First-principles data

r²SCAN run on low-density non-crystalline InGaZnO₄ (mass density 5.24 g/cm³), O atom (bonded to 2 In and 2 Zn; 3.64 Å from the defect) at interstitial H (charge -1; as a hydroxyl; nearest metals Ga at 2.6 Å, In at 2.7 Å, In at 2.7 Å, In at 2.9 Å and Zn at 3.0 Å) (remark: such values missed their lab check; a learned potential made the glass; metals trap two of the electrons, and in HSE06 such forms are almost never as stable as charge +1; includes a lasting rearrangement of the glass) finished: quadrupole coupling C_Q of ¹⁷O = 6.27 MHz, field-gradient asymmetry η = 0.44
r²SCAN run on amorphous multicomponent oxide with In, Ga and Zn cations in a mole ratio of 1:3:2, O atom (bonded to 1 In, 2 Ga and 1 Zn; 3.95 Å from the defect) at interstitial H (charge -1; as a hydroxyl; nearest metals Zn at 2.4 Å, In at 2.7 Å, In at 2.8 Å, Ga at 2.8 Å and Ga at 3.0 Å) (remark: such values missed their lab check; a learned potential made the glass; it may ionize in a larger cell; metals trap two of the electrons, and in HSE06 such forms are almost never as stable as charge +1) finished: quadrupole coupling C_Q of ¹⁷O = -2.23 MHz, field-gradient asymmetry η = 0.39
r²SCAN run on amorphous Ga-Zn-O with Ga:Zn = 5:1, O atom (bonded to 3 Ga; 3.67 Å from the defect) at interstitial H (charge +1; as a hydroxyl; nearest metals Ga at 2.4 Å, Ga at 2.6 Å, Ga at 2.6 Å, Ga at 2.8 Å and Ga at 3.4 Å) (remark: such values missed their lab check; a learned potential made the glass; includes a lasting rearrangement of the glass) finished: quadrupole coupling C_Q of ¹⁷O = 5.63 MHz, field-gradient asymmetry η = 0.60
HSE06 on r²SCAN geometries run on amorphous multicomponent oxide with In, Ga and Zn cations in a mole ratio of 4:2:3, O atom (bonded to 3 Ga at 1.84 to 1.94 Å), non-defective cell, melt-quench realization 4 (remark: such values missed their lab check; a learned potential made the glass) finished: quadrupole coupling C_Q of ¹⁷O = 4.61 MHz
HSE06 on r²SCAN geometries run on amorphous In-Ga-O with In:Ga = 3:1, O atom (bonded to 3 In at 2.05 to 2.15 Å), non-defective cell, melt-quench realization 1 (remark: such values missed their lab check; a learned potential made the glass) finished: quadrupole coupling C_Q of ¹⁷O = 3.49 MHz
r²SCAN run on amorphous In-Zn-O with In:Zn = 5:1, O atom (bonded to 3 In; 3.88 Å from the defect) at interstitial H (charge -1; as H on metal; nearest metals In at 1.9 Å, In at 1.9 Å, Zn at 2.8 Å, Zn at 2.9 Å and In at 3.1 Å) (remark: such values missed their lab check; a learned potential made the glass; usually not the lowest form at this charge; includes a lasting rearrangement of the glass) finished: quadrupole coupling C_Q of ¹⁷O = 5.61 MHz, field-gradient asymmetry η = 0.30
LAK on r²SCAN geometries run on amorphous Ga-Zn-O with Ga:Zn = 1:5, O atom (bonded to 1 Ga and 2 Zn; 3.63 Å from the defect) at interstitial H (charge -1; as H on metal; nearest metals Zn at 1.6 Å, Zn at 1.8 Å, Zn at 1.9 Å, Zn at 3.3 Å and Zn at 3.4 Å) (remark: such values missed their lab check; a learned potential made the glass; usually not the lowest form at this charge; the sign means little, as η is near 1) finished: quadrupole coupling C_Q of ¹⁷O = -4.82 MHz
r²SCAN run on amorphous In-Zn-O with In:Zn = 1:5, O atom (bonded to 4 Zn; 2.82 Å from the defect) at interstitial H (charge -1; as a hydroxyl; nearest metals Zn at 2.4 Å, Zn at 2.5 Å, Zn at 2.5 Å, Zn at 2.5 Å and Zn at 2.6 Å) (remark: such values missed their lab check; a learned potential made the glass; it may ionize in a larger cell; metals trap two of the electrons, and in HSE06 such forms are almost never as stable as charge +1; the sign means little, as η is near 1) finished: quadrupole coupling C_Q of ¹⁷O = 2.41 MHz, field-gradient asymmetry η = 0.90